DFT results

Formula	Symmetry	Case	Functional	Remark	Result
Mo3Te2Se2S2	P3m1	holes	r2SCAN with spin–orbit coupling	The undoped crystal's own electrons and holes change the coefficient by 10 μV/K or more up to 10²⁰ per cm³ at 300 K, up to 10²¹ at 600 K and up to 10²¹ at 900 K, and the second set's often at heavier doping and lower temperature too. Those values hang on the overlap, and on giving electrons and holes the same relaxation time. r2SCAN can close a real gap. HSE06 gives these bands no gap	peak thermoelectric power factor per relaxation time at room temperature 3.6 ×10¹⁰ W/(m K² s); peak thermoelectric power factor per relaxation time at 600 K 5.8 ×10¹⁰ W/(m K² s); peak thermoelectric power factor per relaxation time at 900 K 6.4 ×10¹⁰ W/(m K² s)
Sr2CoZrO6	Fm-3m	-	r2SCAN+U	-	Néel temperature 5.3 K; MFA critical temperature Tc 7.1 K; θCW -11 K; bandwidth of the spin-wave dispersion 4.7 meV; maximum magnon velocity v_max 3.3 km/s; min. magnon speed 2.4 km/s
SrV4O10	Cm	-	r2SCAN+U shifted to the HSE06 gap	-	direct optical absorption coefficient α at λ = 589 nm 16 per μm
RbLu(SO4)2	P2/c	300 K	DFT (r2SCAN)	-	4ph percentage of the scattering rate of heat-carrying modes 9; wave-like tunneling share of κL in percent 14
Ni2IrSe4	Imma	-	DFT (r2SCAN)	-	T_Curie 161 K; MFA critical temperature Tc 244 K; θCW -276 K
LiBO2	I-42d	Ge substitutional on B (Ge_B), at the defect's most favorable μ limit	r2SCAN with HSE06 band edges	-	formation energy at the VBM for charge state +1 -2.31 eV
Sr2AuGa2	C2/m	-	DFT (r2SCAN)	-	principal component of the electric field gradient at the gold site 36.2 ×10²¹ V/m²; asymmetry parameter η of the Au EFG tensor 0.31; size of the Au NMR quadrupolar coupling CQ 479 MHz; highest zero-field quadrupole resonance frequency of the Au nuclei 243 MHz
PdIn4	P4/mmm	-	DFT (r2SCAN)	-	ΔE_hull 51 meV per atom
Sc2HfFe9	R-3m	-	r2SCAN with spin–orbit coupling	-	orbital moment of Hf for c-axis magnetisation -0.047 Bohr magnetons; Hf orbital moment for magnetization along the a axis -0.054 Bohr magnetons
P-6m2 WN(10-12) on P42/nmc ZrO2(001)	-	-	r2SCAN+rVV10	-	interface dipole potential step ΔV 0.50 eV
Rb2CeNp2S6	C2/m	-	r2SCAN+rVV10	-	absolute value of the spin moment μS at the Ce site (SOC included) 0.65 Bohr magnetons; absolute value of the spin moment μS at the Np site (SOC included) 3.29 Bohr magnetons; net spin moment with SOC 7.73 μB per formula unit
MgSO4·H2O	C2/c	300 K	DFT (r2SCAN)	-	Λ_median of heat-carrying phonons 16 nm; κ-weighted median phonon relaxation time 5.3 ps
Sc3VNi12	P4/mmm	-	r2SCAN with spin–orbit coupling	-	MCA constant 0.045 MJ/m³; MCA energy 0.011 meV per magnetic atom
BaPtSn2	R-3m	-	DFT (r2SCAN)	-	principal component of the electric field gradient at the platinum site 11.5 ×10²¹ V/m²; asymmetry parameter η of the Pt EFG tensor 0.00
Ra2MnPaO6	I4/mmm	-	r2SCAN with spin–orbit coupling	-	MCA constant 1.63 MJ/m³; MCA energy 1.6 meV per magnetic atom
Zr3Mn2Ga	P4/mmm	-	DFT (r2SCAN)	-	Néel temperature 807 K; MFA critical temperature Tc 985 K; θCW 609 K; bandwidth of the spin-wave dispersion 227 meV; maximum magnon velocity v_max 37 km/s; min. magnon speed 27 km/s